First-principles data

Calculations on Cd on Ge's site in diamond-cubic Ge (space group Fd-3m) (at the measured lattice, charge -1, spin 1/2, about Cs symmetry, nucleus: Ge with 4 Ge at 2.45 Å, 3.93 Å from the atom with the most spin, mean of 2 alike) with DFT-HSE06 (remark: probably depends on the cell's size; sensitive to the k-mesh; the isotropic part lacks core polarization) yield a ⁷³Ge isotropic HF parameter a of -4.15 MHz and a ⁷³Ge anisotropic hf coupling A_aniso (A∥ = A_iso + 2A_aniso) of -2.23 MHz.